crystal & space group & system & functional & remark & result \\
\hline
amorphous In-Zn mixed oxide with a molar In-to-Zn ratio of 2:1 & - & In atom (neighbours O at 2.10, 2.20, 2.25, 2.27 and 2.42 Å; H at 1.80 Å; nearest metal In at 3.02 Å; 1.8 Å from the defect) at interstitial H (charge -1; as H on metal; nearest metals In at 1.8 Å, In at 1.9 Å, Zn at 2.9 Å, In at 3.0 Å and In at 3.2 Å) & LAK on r2SCAN geometries & such values missed their lab check, which had only other elements; a learned potential made the glass; usually not the lowest form at this charge & nuclear quadrupole interaction constant C_Q(¹¹⁵In) -293 MHz; electric field gradient asymmetry parameter 0.27 \\
the reaction Al(CH3)3* → Al(CH3)2* + CH3* on Al/Ni-terminated NiAl(110) precovered with 7.5 CH3 per nm² & - & 0.94 nm² cell & rev-vdW-DF2 & this method missed its lab check on clean surfaces' barriers; the layer rearranges into a higher form than its reference, and a lower one may exist; an adsorbed state may be short-lived; the layer rearranges into a lower form than its reference; the layer has a lower arrangement that the search missed; the barrier may be too high, as the path starts above the reactants' lowest state; the saddle has no imaginary mode on a rigid slab & transition-state energy relative to the separately adsorbed products 0.88 eV \\
reaction AlH(CH3)2* → AlH(CH3)* + CH3* on Al-terminated RuAl(100) precovered with 1.9 dmbd per nm² & - & 1.61 nm² cell, dmbd: 2,3-dimethylbutadiene & harmonic transition-state theory on optB88-vdW//rev-vdW-DF2 & the same calculation in rev-vdW-DF2 missed its lab check on clean surfaces' barriers; the program warned about an electronic state & log10 of the reverse rate coefficient in s⁻¹ per surface site at 300 °C, for unit coverages of the reacting species 4.8 \\
bare monoclinic HfO2 (-111) slab & - & band of the Si-N stretch of N bonded to two C, Hf and Si (mixed with the symmetric Si-C stretch of CH3 bonded to Si; symmetric N-C stretch of CH3 bonded to N; one mode per cell) at the reacting site after the step SiMe2(NMe2)2 → SiMe2(NMe2)* + NMe2*, 1.3 nm² surface cell & GGA-PBEsol & not checked against measurements; the product may have lower forms; rough, from few k-points & IR intensity per cell summed over both in-plane directions 15 km/mol \\
the reaction Al(C2H5)2(MeCp)* → Al(C2H5)2* + (MeCp)* on Al-terminated D023-ZrAl3(110) & - & - & RPBE//rev-vdW-DF2 & a reactant or product has no intact minimum; the reactant is unbound in this method, so this means little & activation barrier relative to the adsorbed reactant 0.18 eV \\
amorphous In-Ga-Zn oxide (In:Ga:Zn = 1:4:1) & - & Ga atom (bonded to 4 O; 2.29 Å from the defect) at interstitial H (charge +1; as a hydroxyl; nearest metals Ga at 2.3 Å, Ga at 2.4 Å, Zn at 2.5 Å, Zn at 2.6 Å and Ga at 3.1 Å) & r²SCAN & not checked against measurements; a learned potential made the glass; without the cell's charged background, about 0.2 eV higher per unit of positive charge; with the core hole its sign may differ & Ga 1s BE shift (initial state only) vs. mean Ga BE of the defect-free film 0.38 eV; initial-state gallium 1s core-electron binding energy minus that of the same atom without the defect 0.40 eV \\
(101) surface of α-cristobalite SiO2 with 4.9 Q³ silanols/nm² & - & band of the scissor of OH2 bonded to Mg (one mode per cell) at the reacting site before the step Mg-O-H* + Hf(NMe2)4 → Mg-O-Hf(NMe2)3* + HNMe2 (earlier: MgCp2 binds at O-H and loses Cp as CpH, then H2O replaces the grafted group's Cp with OH, releasing CpH), 1.6 nm² surface cell & rev-vdW-DF2 & such values missed their lab check in r2SCAN+rVV10; other bonds also changed, which the equation doesn't show & ω_harm 1581 1/cm \\
hydroxylated In2O3 (bixbyite) (111), 3.4 bridging OH/nm^2 & - & reaction O-In(NMe2)2* + H2O → O-In(NMe2)(OH)* + HNMe2 (co-reactant's ligand exchange; following O-H* + In(NMe2)3 → O-In(NMe2)2* + HNMe2; the grafted In is bonded to two O of the surface), 1.78 nm² supercell & rev-vdW-DF2//r2SCAN+rVV10 & not checked against measurements & reactant adsorption energy (negative if bound) -1.13 eV; overall reaction energy, from separated reactants to separated products -0.05 eV; E(separated products, best site found) − E(separated reactants) -0.10 eV; energy of the adsorbed products relative to the separated reactants, before desorption -0.78 eV; energy needed to release the adsorbed product into the gas phase 0.73 eV \\
anatase TiO2 with 1 Nd for Ti and 1 F for O in 16 formula units & - & lowest arrangement found, stress-free, space group P1 & r2SCAN+rVV10 & not checked against measurements; 4f levels left out & O contribution to the valence band maximum 0.96; titanium character of the conduction-band-edge states 0.98 \\
hexagonal La2O3 & P-3m1 & Y on La's site next to interstitial O, charge -1, spin 1/2, about Cs symmetry, nucleus: La with 7 O at 2.28 to 2.77 Å, 4.65 Å from the atom with the most spin & r2SCAN on HSE06 geometries & this charge is never the stable one; the isotropic part lacks core polarization & isotropic hyperfine constant a_iso of ¹³⁹La 17.0 MHz; anisotropic ¹³⁹La hyperfine coupling constant b (A∥ = a + 2b) 1.72 MHz \\
otherwise clean Si0.75Ge0.25(001)-2×1 & - & band of the bend of SiH bonded to three Si (2 modes per cell) at the reacting site before the step Cl* + H* → HCl(g) (at the two atoms of one dimer (Si-Cl and Si-H)), 2.4 nm² surface cell & r2SCAN+rVV10 & - & intensity-weighted harmonic frequency ΣI_iω_i/ΣI_i 622 1/cm; ν̃_harm with H replaced by ²H 457 1/cm \\
diffusion of the pair of substitutional Mn and a vacancy on Si sites along the (114)[1-10] symmetric tilt grain boundary in C11b MoSi2 & - & - & r²SCAN & not checked against measurements & migration barrier along [1-10] 1.94 eV \\
amorphous In-Ga mixed oxide with a molar In-to-Ga ratio of 1:1 & - & O atom (bonded to 3 In and 1 Ga at 1.94 to 2.25 Å), defect-free quenched configuration #8 & HSE06 on r2SCAN geometries & such values missed their lab check; a learned potential made the glass; the sign means little, as η is near 1 & ¹⁷O quadrupolar coupling constant C_Q -2.24 MHz \\
4H-SiC & - & defect pair of antisite Si on the C sublattice and the O interstitial (Si_C–O_i), at the h site of C, total magnetic moment 1 μ_B for q = -1 and 0 μ_B for q = -2 & DD-r2SCAN & one charge is never the lowest (negative U); such values missed their lab check & vertical PL energy, conduction band electron captured by the defect at q = -1 0.23 eV; vertical optical ionization energy, electron to the conduction band, initial charge state -2 1.78 eV; vertical PL energy, valence band hole captured by the defect at q = -2 1.73 eV; optical ionization energy (vertical) for hole detrapping from charge -1 3.28 eV \\
TaN(001)/a-Al2O3/TaN(001) MIM structure with 4.8 added oxygen atoms per nm² & - & O atom (bonded to 3 Al at 1.80 to 1.82 Å; 5.2 Å from the defect's centre; 3.8 Å into the amorphous Al2O3 from the electrode's outer plane) at an O vacancy (2.0 Å into the amorphous Al2O3 from the electrode's outer plane) in a stack & r2SCAN ΔSCF & atoms' shifts narrowly missed their lab check; one small model of the interface; the stack has a lower, rebuilt form; includes a wider rearrangement of the stack; the oxide's binding energies are probably too high & O 1s BE (vs. E_F, calibrated to one measured line) 532.42 eV \\
atomic F adsorbed on Si-terminated PtSi(011) (axes b < a < c) precovered with 5.1 F per nm² & - & supercell area of 1.58 nm² & optB88-vdW//rev-vdW-DF2 & the same calculation in rev-vdW-DF2 missed its lab check on clean surfaces; the surface itself rearranges & chemisorption or physisorption energy (negative if bound) -4.79 eV; ΔΔE_ads vs. clean surface (positive = weaker binding) 0.87 eV \\